Task: estimate the PET-MAD (a learned potential, unrelaxed) result for Sb for Ge in the film (site 3, with 2 Ti and 3 Ge as neighbours) at a contact of amorphous Ti0.33(Si,Ge)0.67 on Si0.5Ge0.5, sample 1.
Answer: ΔE_seg (bulk reference) -0.866 eV

Q: What does PET-MAD (a learned potential, unrelaxed) give for Ga for Si in plane 1 (site 2, with 1 Ti, 1 Ge and 3 Si as neighbours) at a contact of amorphous Ti0.50(Si,Ge)0.50 on Si0.5Ge0.5, wide sample 9?
A: The ΔE_seg (bulk reference) is -0.18 eV.

Task: estimate the r2SCAN (VASP, relaxed, force limit: 0.01) result for P for Si in plane 1 (site 3, with 2 Ti, 2 Ge and 2 Si as neighbours) at a contact of amorphous Ti0.33(Si,Ge)0.67 on Si0.5Ge0.5, sample 4.
Answer: ΔE_seg (bulk reference) -0.52 eV, change in n-type Schottky barrier height -0.049 eV and ΔV (doped − undoped) -2.31 Å^3

Q: What does HSE06+SOC give for As for Si in plane 1 (site 1, with 3 Ge and 1 Si as neighbours) at a contact of amorphous Ti0.50(Si,Ge)0.50 on Si0.5Ge0.5, sample 15?
A: The ΔE_seg (bulk reference) is -1.01 eV and the change in n-type Schottky barrier height is -0.417 eV.

Task: estimate the r2SCAN (our DFT code, unrelaxed) result for S_Si at the a-Ti0.50(Si,Ge)0.50/Si0.5Ge0.5 contact (sample 12, plane 1, site 1, neighbours: 2 Ge, 2 Si).
Answer: ΔE_seg (bulk reference) -1.38 eV and change in n-type Schottky barrier height -0.800 eV

Q: What does HSE06+SOC give for the B-for-Si substitution at plane 3, site 1 (4-fold coordinated by Si) in a-Ti0.50Si0.50-on-Si contact sample 23?
A: The ΔE_seg (bulk reference) is -0.786 eV and the change in n-type Schottky barrier height is 0.500 eV.

Task: estimate the HSE06 (our DFT code, unrelaxed) result for B in a void of the film (site 3, with 3 Ti, 4 Ge and 1 Si as neighbours) at a contact of amorphous Ti0.50(Si,Ge)0.50 on Si0.5Ge0.5, sample 16.
Answer: ΔE_seg (bulk reference) -0.563 eV and change in n-type Schottky barrier height -0.191 eV

Task: estimate the HSE06+SOC result for As substituting for Si in atomic layer 1 of the interface between amorphous Ti0.50Si0.50 and Si (site 3, coordinated by 4 Ti and 2 Si, sample 14).
Answer: ΔE_seg (bulk reference) -0.88 eV and change in n-type Schottky barrier height -0.0475 eV

Q: What does r2SCAN (VASP, relaxed, spin orbit: False) give for the In-for-Si substitution at plane 2, site 2 (4-fold coordinated by Si) in a-Ti0.50Si0.50-on-Si contact sample 25?
A: The ΔE_seg (bulk reference) is -1.10 eV, the change in n-type Schottky barrier height is 0.282 eV and the ΔV (doped − undoped) is 7.37 Å^3.